Crystal  Theory  Remark  Minimum energy thermochemically required for the reaction at 0 K [eV]
gas-phase dissociative electron attachment e⁻ + Si(NMe2)(OEt) → Si(OEt)⁻ + NMe2  r²SCAN-D4//ωB97X-D3(BJ)  not checked against measurements  3.10